H2O* → OH* + H* on Cp-precovered Mo(321) (2.4 Cp/nm²), periodic surface cell of 1.67 square nanometres by RPBE//rev-vdW-DF2 (remark: the layer has a lower arrangement that the search missed) -> forward barrier Ea,fwd, referenced to the adsorbed reactant 0.41 eV